compound & case & theory & remark & result \\
\hline
SiO2(101) surface in the α-cristobalite phase with a silanol number of 4.9 OH/nm² (single silanols) & etch step (*O)2Si(OH)2 + HCOOH(g) → (*O)Si(OCHO)(OH)2 + *OH (HCOOH breaking the Si-O back bond; once the site has reacted with 1 H2O), 1.63 nm² cell & rev-vdW-DF2//r²SCAN+rVV10 & r2SCAN+rVV10 missed its lab check on barriers & activation barrier relative to the adsorbed reactants 1.35 eV; transition-state energy relative to the separated reactants 0.52 eV; reverse activation energy 0.46 eV \\
bare Si(100), with buckled dimers (p(2×2)) & etch step CH3F(g) → CH3 (on 1 Si) + F (on 1 Si) (CH3F breaking its C-F bond), 1.18 nm² cell & RPBE//r²SCAN+rVV10 & not checked against measurements & activation barrier relative to the adsorbed state 0.24 eV; transition-state energy relative to the separated reactants 0.34 eV; reverse activation energy 3.43 eV; overall activation energy, taken as the largest climb from any state to a later one 0.34 eV \\